Compound, Space group, System, Theory, Remark, Result
trigonal ZnSnCl6 (zinc tin chloride), "P312, no. 149", -, r²SCAN, without LO-TO splitting, highest phonon wavenumber at q = 0 (without LO–TO splitting) 309 cm-1
tetragonal intermetallic YMn2Co2, "I4/mmm, no. 139", +0.5% (110) biaxial strain, GGA-PBEsol, doubtful, net magnetic moment μ 0.00 μB per atom